Simulation summary

PBEsol predicts that interstitial Cu in MgO (Fm-3m) (charge +2, 1 unpaired electron) (remark: its small supercell probably lowers the symmetry) has a distance from Cu to O (the 2 nearest O) of 1.81 Å, a distance from Cu to O (the 3rd to 4th nearest O) of 1.99 Å, a distance from Cu to Mg (the 2 nearest Mg) of 2.17 Å and a distance from Cu to Mg (the 3rd to 4th nearest Mg) of 2.30 Å.